First-principles data

r2SCAN run on Sc4MnZn3 in #123 finished: ΔEf = -0.31 eV per atom
r2SCAN+U run on ZnMn2(PO4)2·H2O in P21/c finished: occupation n_3p per P atom = 1.0, VBM-referenced center of mass of the occupied P 3p partial DOS = -6.09 eV, occupation n_2p per O atom = 5.1, VBM-referenced center of mass of the occupied O 2p partial DOS = -4.09 eV